Calculations on Sn2S3Se (space group P21/m) (-1.5% (001) biaxial strain) with PET-OMat-S+D3(BJ) (machine-learned potential) yield an E_strained − E_unstrained of 4.862 meV/atom and an avg. in-plane stress (+ = tension) of -2.284 GPa.